Within DFT-PBE, C15b MgCu₄Sn is found to have a mean density of states in a window of roughly ±0.4 eV centred on E_F of 0.158 states/eV per atom.